Q: What does PET-MAD-S 1.6 (machine-learned potential) give for Hg$_{2}$Pt (P4/mmm) ([110] axis strained uniaxially by -1.5%)?
A: The min. optical phonon freq. at Γ (imag. as negative) is 51.74 cm^-1.

Task: estimate the rev-vdW-DF2 result for SiWO5 (Pm) (+1.5% biaxial strain in the (001) plane, other dimensions held).
Answer: calculated direct band gap 2.786 eV

Task: estimate the DFT-PBEsol result for ScBiO$_{3}$ (R3m).
Answer: lattice parameter along the a axis 5.809 angstrom, lattice constant c 7.392 angstrom, ρ 6.962 g/cc and mean nearest-neighbour distance 2.046 angstrom

Task: estimate the DFT (LDA) result for Sn$_{3}$TiS$_{2}$Se$_{6}$ (P3m1) (pressurized to 1.5 GPa).
Answer: calculated energy gap 0.00 eV

Task: estimate the DFT-PBE result for Ta$_{4}$BiAgO$_{12}$ (P-1).
Answer: heat of formation -2.32 eV per atom

Q: What does DFT-PBEsol give for TlCe$_{3}$ (Pm-3m) ((001)-plane biaxial strain: +3%)?
A: The ρ is 9.690 g/cc, the mean nearest-neighbour distance is 3.325 angstrom, the shortest bond length from Tl to its first coordination sphere is 3.325 angstrom, the largest Tl–ligand distance in the first coordination shell is 3.430 angstrom and the ε$_{⊥}$ (normal to the (001) plane) is -3.412 %.

Task: estimate the DFT-PBE result for TlSc$_{2}$ (P6$_{3}$/mmc).
Answer: heat of formation -0.27 eV per atom

Q: What does DFT-PBEsol give for Pb2ZrGeO6 (Amm2) (-3.6% biaxial strain in the (100) plane, other dimensions held)?
A: The energy relative to the unstrained structure is 26.38 meV per atom and the average in-plane stress (σ$_{xx}$ + σ$_{yy}$)/2 (tensile > 0) is -9.056 GPa.

Q: What does rigid-ion Morse (force field) give for ordered Ge$_{0.5}$Si$_{0.5}$O$_{2}$ (Cmmm)?
A: The relative energy E$_{rel}$ (reference: P-421m ordering) is -0.585 meV per atom.

Task: estimate the DFT-PBEsol result for PdAuPb4 (I422).
Answer: mean density of states in a window of roughly ±0.2 eV centred on E$_{F}$ 0.442 states/eV per atom

Task: estimate the DFT-PBEsol result for GaFe (Pm-3m) (remark: without LO-TO splitting).
Answer: highest Γ-point phonon frequency 266 cm^-1

Q: What does DFT-HSE06 give for Hf1 Se2 Sn1 Te2 (C2) (+0.75% uniaxial strain parallel to [100])?
A: The calculated direct band gap is 1.039 eV.

Task: estimate the SevenNet-0 (machine-learned potential) result for ordered GaP$_{0.5}$Sb$_{0.5}$ (P4/mmm).
Answer: mean atomic volume 20.5 Å³/atom

Task: estimate the HSE06@PBE result for Cd3SSe2 (Cm).
Answer: calculated energy gap 1.50 eV

Q: What does GFN1-xTB (tight binding) give for AlB$_{3}$N$_{4}$ (Imm2) (pressurized to 6 GPa)?
A: The calculated energy gap is 0.27 eV.

Task: estimate the MACE-MPA-0 (machine-learned potential) result for ZrNbNi$_{4}$Si$_{4}$ (Cmmm).
Answer: min. optical phonon freq. at Γ (imag. as negative) 85.65 cm^-1

Q: What does rSCAN give for AlGaO$_{3}$ (R-3) (remark: doubtful: it includes the strain energy of another functional's geometry)?
A: The relative energy E$_{rel}$ (reference: R3c ordering) is 13.50 meV per atom.

Task: estimate the DFT-PBE result for ε-TiH$_{2}$.
Answer: min. optical phonon freq. at Γ (imag. as negative) 1090 cm^-1

Q: What does MACE-MPA-0 (machine-learned potential) give for Sr4AlGa3Si4H4 (P3m1)?
A: The mean atomic volume is 18.8 Å³/atom.

Task: estimate the DFT-PBE result for AlScO$_{3}$ (R32) ([0001] axis strained uniaxially by +2.4%).
Answer: calculated direct band gap 4.528 eV

Q: What does DFT-PBE give for NiCo$_{3}$Si$_{4}$ (R3) ((0001)-plane biaxial strain: -1.5%)?
A: The ε$_{⊥}$ (normal to the (0001) plane) is 1.194 %.

Task: estimate the DFT-PBEsol result for ordered Sn$_{0.125}$Si$_{0.875}$ (Cm) ([100] axis strained uniaxially by +3%) (remark: doubtful: the gap is so narrow that the bands may be crossed or inverted).
Answer: calculated energy gap 0.02 eV

As measured, WMgSr2O6 (I4/m) has an optical gap of 3.6 eV (onset of absorption, approximate).
Task: estimate the DFT (LDA) result for double perovskite WMgSr$_{2}$O$_{6}$ (I4/m).
Answer: calculated direct band gap 3.004 eV

Task: estimate the DFT (LDA) result for BiBe$_{2}$Cl (P3m1).
Answer: mean atomic volume 19.8 Å³/atom